We ran DFT (r2SCAN) on PdTl₂ (I4/mcm, #140) and found that its single-crystal elastic constant C11 is 81.6 GPa, its single-crystal elastic constant C12 is 62.8 GPa, its single-crystal elastic constant C13 is 53.0 GPa, its single-crystal elastic constant C33 is 89.0 GPa, its single-crystal elastic constant C44 is 17.5 GPa and its single-crystal elastic constant C66 is 25.9 GPa.

When Sr₂TaO₃N (Cmcm, #63) is calculated with DFT (r2SCAN), the single-crystal elastic constant C44 is 104 GPa, the single-crystal elastic constant C55 is 65.1 GPa and the single-crystal elastic constant C66 is 65.5 GPa.

When CaCu₂Sn₂ (C2/m, #12) is calculated with DFT (r2SCAN), the single-crystal elastic constant C11 is 111 GPa, the single-crystal elastic constant C12 is 42.4 GPa, the single-crystal elastic constant C13 is 46.1 GPa, the single-crystal elastic constant C22 is 110 GPa, the single-crystal elastic constant C23 is 45.1 GPa and the single-crystal elastic constant C33 is 139 GPa.

When LaAl2Ge2 (P-3m1) is calculated with DFT (r2SCAN), the single-crystal elastic constant C11 is 116 GPa, the single-crystal elastic constant C12 is 39.9 GPa, the single-crystal elastic constant C13 is 55.5 GPa, the single-crystal elastic constant C33 is 129 GPa, the single-crystal elastic constant C44 is 50.7 GPa and the single-crystal elastic constant C14 is 17.2 GPa.

We ran DFT (r2SCAN) on Y₂HfO₅ (C2/c, #15) and found that its single-crystal elastic constant C46 is 8.3 GPa.

When Sr₂Ca₃Mg₄ (P3̄m1, #164) is calculated with DFT (r2SCAN), the single-crystal elastic constant C11 is 46.8 GPa, the single-crystal elastic constant C12 is 15.5 GPa, the single-crystal elastic constant C13 is 6.7 GPa, the single-crystal elastic constant C33 is 47.2 GPa, the single-crystal elastic constant C44 is 7.4 GPa and the single-crystal elastic constant C14 is 7.8 GPa.

We ran DFT (r2SCAN) on RhPdGa₂ (C2/m, #12) and found that its single-crystal elastic constant C11 is 255 GPa, its single-crystal elastic constant C12 is 137 GPa, its single-crystal elastic constant C13 is 125 GPa, its single-crystal elastic constant C22 is 225 GPa, its single-crystal elastic constant C23 is 160 GPa and its single-crystal elastic constant C33 is 272 GPa.

We ran DFT (r2SCAN) on BaMg₃In₃ (Pmmn, #59) and found that its single-crystal elastic constant C11 is 80.4 GPa, its single-crystal elastic constant C12 is 28.6 GPa, its single-crystal elastic constant C13 is 20.5 GPa, its single-crystal elastic constant C22 is 56.2 GPa, its single-crystal elastic constant C23 is 18.7 GPa and its single-crystal elastic constant C33 is 84.2 GPa.

We ran DFT (r2SCAN) on AgCuF₄ (P2₁/c, #14) and found that its single-crystal elastic constant C44 is 17.8 GPa, its single-crystal elastic constant C55 is 28.5 GPa, its single-crystal elastic constant C66 is 50.6 GPa, its single-crystal elastic constant C15 is 26.2 GPa, its single-crystal elastic constant C25 is 1.4 GPa and its single-crystal elastic constant C35 is 34.8 GPa.

We ran DFT (r2SCAN) on α-spodumene (LiAlSi₂O₆) and found that its single-crystal elastic constant C44 is 104 GPa, its single-crystal elastic constant C55 is 104 GPa, its single-crystal elastic constant C66 is 83.3 GPa, its single-crystal elastic constant C15 is 33.5 GPa, its single-crystal elastic constant C25 is 2.0 GPa and its single-crystal elastic constant C35 is -15.8 GPa.

When Ti₂O(PO₄)₂·2H₂O (P1̄, #2) is calculated with DFT (r2SCAN), the single-crystal elastic constant C45 is -6.0 GPa, the single-crystal elastic constant C46 is -3.9 GPa and the single-crystal elastic constant C56 is -8.1 GPa.

We ran DFT (r2SCAN) on Ba₂In₃Sn₂ (C2/m, #12) and found that its single-crystal elastic constant C46 is -6.3 GPa.